First-principles data

An In atom (with a share of the trapped electrons; neighbours O at 2.15, 2.20, 2.20 and 2.24 Å; nearest metal Zn at 2.83 Å; 1.75 Å from the defect) at an O vacancy (charge 0; the missing O was bonded to 1 In and 2 Zn; nearest metals Zn at 1.4 Å, In at 1.7 Å, Zn at 1.8 Å, In at 3.2 Å and Zn at 3.5 Å) in amorphous InGaZnO4 (cooled at 270 K/ps) was studied in HSE06 on r²SCAN geometries (remark: such values missed their lab check, which had only other elements; a learned potential made the glass; the structure isn't a minimum in HSE06), where its C_Q(¹¹⁵In) equals 170 MHz and its ηQ equals 0.56.